Task: estimate the r²SCAN molecular dynamics result for the recoil ejection of N from the surface of (110) surface of molybdenum, initially bare, with 1.2 nitrogen atoms added per square nanometer (outermost N atom with 4 N-Mo bonds to the surface, 6.955 eV recoil along the outward surface normal, 0.84 nm² cell, 0 K, single trajectory).
Answer: N rise (t = 5.74 fs) 0.53 Å, N rise (t = 13.21 fs) 1.06 Å, N rise (t = 25.07 fs) 1.57 Å, N rise (t = 41.5 fs) 2.07 Å and N rise (t = 61.15 fs) 2.53 Å

Task: estimate the r²SCAN molecular dynamics result for the recoil ejection of N from the surface of β-Si3N4(10-10) with 4.5 NH2 and 4.5 NH per nm² (kick along the outward normal to the N atom, which has 3 N-Si bonds to the surface and lies 2.70 Å below the highest atom, 1.32 nm² cell at 0 K, one trajectory after a recoil of 17.59 eV).
Answer: N rise (t = 3.53 fs) 0.54 Å, N rise (t = 7.42 fs) 1.07 Å, N rise (t = 11.32 fs) 1.50 Å, N rise (t = 17.73 fs) 2.01 Å, N rise (t = 26.86 fs) 2.53 Å and N rise (t = 37.25 fs) 3.04 Å